Simulation summary

Task: estimate the PET-MAD-S 1.6 (machine-learned potential) result for Ba2 Ca1 S1 Se3 Sr1 (space group Pm, #6).
Answer: isotropic aggregate VS 2.530 km/s and Debye temperature derived from elastic moduli 264.6 K

Q: What does DFT (r2SCAN) give for Cr3 Cs1 Rb2 Se6 (space group Cm, #8)?
A: The isotropic aggregate VS is 2.381 km/s and the Debye temperature derived from elastic moduli is 267.5 K.

Task: estimate the MACE-MPA-0 (machine-learned potential) result for Au5 Ca8 Pd1 Zn2 (space group Fmm2, #42).
Answer: isotropic aggregate VS 1.744 km/s and Debye temperature derived from elastic moduli 196.5 K

Q: What does DFT-PBEsol give for Ag1 Au1 Co2 Sn4 (space group C2/m, #12)?
A: The isotropic aggregate VS is 2.119 km/s and the Debye temperature derived from elastic moduli is 264.9 K.

Task: estimate the MACE-MPA-0 (machine-learned potential) result for Pb3STeSe (space group C2/m).
Answer: isotropic aggregate VS 1.623 km/s and Debye temperature derived from elastic moduli 171.4 K

Task: estimate the DFT (r2SCAN) result for Cr5 Os2 S8 W1 (space group P1, #1).
Answer: isotropic aggregate VS 3.294 km/s and Debye temperature derived from elastic moduli 449.5 K

Task: estimate the DFT (r2SCAN) result for Mg1 Se2 Si1 Te2 Tl2 (space group C2, #5).
Answer: isotropic aggregate VS 1.411 km/s and Debye temperature derived from elastic moduli 150.1 K

Task: estimate the DFT (r2SCAN) result for YSc3Al2N6 (space group Cm).
Answer: isotropic aggregate VS 5.394 km/s and Debye temperature derived from elastic moduli 801.2 K

Task: estimate the DFT (r2SCAN) result for Pt1 S1 Si1 (space group Pca21, #29).
Answer: isotropic aggregate VS 3.241 km/s and Debye temperature derived from elastic moduli 422.5 K

Task: estimate the PET-OMat-S (machine-learned potential) result for As3 Ba2 Mn2 P1 Rh2 (space group C2, #5).
Answer: isotropic aggregate VS 2.171 km/s and Debye temperature derived from elastic moduli 259.0 K

Task: estimate the MACE-MPA-0 (machine-learned potential) result for Zr5NbAu2 (space group P-4m2).
Answer: isotropic aggregate VS 2.176 km/s and Debye temperature derived from elastic moduli 267.8 K

Task: estimate the DFT-PBEsol result for Al6P5Sb (space group C2).
Answer: isotropic aggregate VS 3.881 km/s and Debye temperature derived from elastic moduli 461.3 K